{"compound": "H3PO4-aided reaction of Si(NHSiH3)(NH2)2-NH2 (SiN cluster model) with liquid water to break the Si-N bond", "system": "with 3 extra explicit water molecules and 1 M etchant, via an associative route", "method": "ωB97M-V/SMD//B3LYP-D4", "remark": "this method missed its lab check; in ωB97M-V/SMD it lies below a neighboring minimum, so is no barrier from that side", "Gibbs energy of the second transition state relative to the separated reactants (2 H transfers, 25 °C) [kJ/mol]": -20.0}
{"compound": "appearance of F⁺ from gaseous RuO3F2 under electron impact (co-products: RuO3F + 2 e⁻)", "method": "B2GP-PLYP-D3(BJ)//ωB97X-D3(BJ)", "remark": "not checked against measurements; the double hybrid and the other functionals disagree", "thermochemical threshold energy at 0 K [eV]": 18.43}
{"compound": "gas-phase ion-pair formation e⁻ + GaMeF2 → GaMeF⁺ + F⁻ + e⁻", "method": "r²SCAN-D4//ωB97X-D3(BJ)", "remark": "not checked against measurements", "thermochemical threshold energy at 0 K [eV]": 9.52}
{"compound": "monoclinic hafnia", "system": "Cr-on-Hf substitution, net magnetization 1 μB (q = +1), 2 μB (q = 0)", "method": "r2SCAN", "mass-weighted displacement ΔQ between the charge states (+1/0) [amu^½ Å]": 2.71, "largest displacement of an atom between the charge states (+1/0) [Å]": 0.18}
{"compound": "the gas-phase reaction Si2Cl6 + NH3 → SiCl3(NH2) + SiHCl3", "method": "ωB97M(2)//PBE0-D3(BJ)", "remark": "not checked against measurements", "reaction enthalpy at 298 K [kJ/mol]": -78.1}
{"compound": "Rh", "space_group": "Fm-3m", "system": "in tension along [111], other stresses relaxed", "method": "r2SCAN", "remark": "run without spin, though a magnetic state lies lower at the highest stress; past the first instability in r2SCAN", "transverse strain (along [1-10], at 10% tensile strain) [%]": -1.6, "transverse strain (along [1-10], at 12.5% tensile strain) [%]": -1.9, "transverse strain (along [1-10], at 15% tensile strain) [%]": -2.3, "transverse strain (along [1-10], at 17.5% tensile strain) [%]": -2.5, "transverse strain (along [1-10], at 20% tensile strain) [%]": -2.8, "transverse strain (along [1-10], at 22.5% tensile strain) [%]": -3.0}
{"compound": "tetragonal perovskite BTO", "system": "interstitial Mo atom", "method": "HSE06", "remark": "the perfect host is probably unstable at 0 K; a lower state may be missing; less sure for a partly filled d or f shell; the host's gap is unsure; this method missed its lab check", "transition level above valence band (+5/+4) [eV]": 1.81, "transition level below conduction band (+5/+4) [eV]": 1.55, "transition level above valence band (+4/+3) [eV]": 2.14, "transition level below conduction band (+4/+3) [eV]": 1.22, "transition level above valence band (+3/+2) [eV]": 2.47, "transition level below conduction band (+3/+2) [eV]": 0.90}
{"compound": "rock salt Al0.75Sc0.25N with Ge on 18.8% of the cation sites and compensating vacancies on 6.25% of the cation sites", "system": "stress-free, one quasi-random Al24Sc12Ge9N48 cell", "method": "HSE06 on r²SCAN+rVV10 geometries", "remark": "not checked against measurements", "highest filled level relative to the wurtzite phase's (aligned at the anions) [eV]": 0.23, "lowest empty level relative to the wurtzite phase's (aligned at the anions) [eV]": -0.45}
{"compound": "single-layer MoS2 stacked on polar single-layer CuInP2Se6", "system": "2×2 MoS2 overlayer on the face opposite Cu of a 1×1 polar layer strained to match it, polarization directed away from the overlayer", "method": "rev-vdW-DF2", "remark": "not checked against measurements", "valence band maximum relative to the vacuum above [eV]": -5.852, "conduction band minimum relative to the vacuum above [eV]": -4.827}
{"compound": "adsorbed OCH3 on alpha-cristobalite SiO2(101), 4.9 single SiOH/nm²", "system": "associative (non-dissociative) adsorption at 0.61 nm⁻²", "method": "r²SCAN+rVV10", "remark": "this method missed its lab check", "adsorption energy (negative if bound) [eV]": -0.54}
{"compound": "amorphous SiOCN with 11% H (modelled as Si40O40N18C10H14)", "system": "one HF molecule, at one cell's lowest site, centred 1.83 Å from the nearest atom of the undisturbed glass, closest contact H to N 1.45 Å", "method": "r²SCAN on r²SCAN+rVV10 geometries", "remark": "not checked against measurements; the glass is a bond-switching model; for the intact gas, which may also react with the glass", "solution energy (from the free gas, negative if bound) [eV]": -0.70}
{"compound": "a-Al2O3 with a surface OH coverage of 7.2 per nm²", "system": "trimethylgallium adsorbed on a full inhibitor layer of aniline (bound by aniline + OH* → C6H6N* + H2O; 4.5 per nm²), simulation cell cross-section 1.11 nm²", "method": "r²SCAN+rVV10", "remark": "one patch of a glass that a learned potential made; the slab has a lower form", "shortest distance from the molecule's Ga to an inhibitor's H [Å]": 2.61, "height of the precursor's Ga above the undisturbed layer's top heavy atom [Å]": 2.2, "net Bader charge of the adsorbed molecule [e]": -0.01}